At the HSE06 hybrid DFT level, Sn₂GeSi₉ in P3m1, no. 156 shows a formation energy from the elements of 0.12 eV per atom.
According to r2SCAN meta-GGA, ordered CaSe₀.₇₅Te₀.₂₅ in I4/mmm, no. 139 has a lowest zone-center optical phonon frequency (negative if imaginary) of 73.93 cm^-1, an ε_∞ (isotropic average) of 5.296, a mean long-wavelength refractive index of 2.301 and a signed birefringence (n_ε − n_ω) of 0.000.
According to r2SCAN meta-GGA, BaSr₂In₃Sn₃H₃ in R3, no. 146 has a mean atomic volume of 25.5 A^3/atom.
According to MS0, GaAl₂N₂P in Cm, no. 8 (biaxial ε_∥ = +1.2%, (100) plane) has a mean atomic volume of 13.7 A^3/atom.
According to rSCAN, Nb2WMo in Fm-3m has a DOS within ~0.2 eV of E_F of 0.576 states/eV per atom and an avg. Fermi velocity v_F of 8.187 10⁵ m/s.
At the HSE06 hybrid DFT level, ordered ZnS₀.₅Se₀.₅ in I4̄2d, no. 122 (biaxial ε_∥ = +0.5%, (110) plane) (remark: without LO-TO splitting) shows a highest phonon wavenumber at q = 0 (without LO–TO splitting) of 304 cm^-1.
According to r2SCAN+SOC, Ti₅Al in Cmmm, no. 65 has a mean atomic volume of 16.8 A^3/atom.
At the HISS level, Mo3Si4Ge2 in C2 shows a ΔH_mix relative to MoSi₂ (P6222) and MoGe₂ (P6222) of 24.65 meV/atom.
According to DFT (PBEsol), KAgF₆ in R3̄m, no. 166 (remark: doubtful) has a CBM effective mass of 2.71 m_e.
According to SCAN+rVV10, Cd₂ZnS₂Se in Imm2, no. 44 has a formation energy from the elements of -0.79 eV per atom.
At the RPA@r2SCAN level, Sc₂AlHg in Fm3̄m, no. 225 shows a formation energy from the elements of -0.42 eV per atom.
According to HSE06 hybrid DFT, Y₂CuAgSn in Amm2, no. 38 (4 GPa) (remark: without LO-TO splitting) has a highest phonon wavenumber at q = 0 (without LO–TO splitting) of 197 cm^-1.
According to DFT (PBEsol), Mg₅CdZn₂O₈ in P4/mmm, no. 123 has a lowest zone-center optical phonon frequency (negative if imaginary) of 72.98 cm^-1, an ε_∞ (isotropic average) of 4.105, a mean long-wavelength refractive index of 2.026 and a signed birefringence (n_ε − n_ω) of -0.037.
According to optB88-vdW, LaIr₃Ge₂ in P6/mmm, no. 191 has a mean atomic volume of 18.1 A^3/atom.
According to HISS+SOC, Sb₂S₃ (antimony(III) sulfide) in P2₁/c, no. 14 (biaxial ε_∥ = +0.8%, (010) plane) has a computed min. direct gap of 2.614 eV. When unstrained Sb2S3 (Pnma) is measured, the smallest direct gap is 1.72 eV (single crystal, direct, optical absorption).
According to PET-OMat-S (machine-learned potential), Hg₂PtCu₃ in P3̄m1, no. 164 has a lowest zone-center optical phonon frequency (negative if imaginary) of 59.18 cm^-1.
According to HSE06 hybrid DFT, Lu₂O₂Te in P3̄m1, no. 164 (biaxial ε_∥ = -0.5%, (101̄0) plane) has a mean atomic volume of 17.8 A^3/atom.
According to r2SCAN+D3(BJ), Al₃GaS₄F₄ in P3m1, no. 156 has a mean atomic volume of 19.0 A^3/atom.
According to r2SCAN meta-GGA, Ti4AuSnC2 in P-6m2 (on the lattice of V4AuSnC2) (remark: doubtful) has an EPC constant λ of 0.804.
According to DFT (PBEsol), MgYIr₄ in F4̄3m, no. 216 (remark: without LO-TO splitting) has a highest phonon wavenumber at q = 0 (without LO–TO splitting) of 250 cm^-1.
According to HSE03+SOC, TaGa₂Al in I4̄m2, no. 119 has a DOS within ~0.2 eV of E_F of 0.098 states/eV per atom.
At the PET-OMat-S+D3(BJ) (machine-learned potential) level, MgCdZn₂Se₄ in P3m1, no. 156 (remark: without LO-TO splitting) shows a highest phonon wavenumber at q = 0 (without LO–TO splitting) of 314 cm^-1.
At the r2SCAN meta-GGA level, CsCu in Pm3̄m, no. 221 (lattice parameters set to CsAu values) shows an average nearest-neighbor distance of 3.706 Å and a Cu-site bond length averaged over the 8 nearest neighbours of 3.706 Å.
At the PET-MAD-S 1.6 (machine-learned potential) level, TiTaMnNi in F4̄3m, no. 216 (biaxial ε_∥ = +0.5%, (001) plane) (remark: without LO-TO splitting) shows a highest phonon wavenumber at q = 0 (without LO–TO splitting) of 258 cm^-1.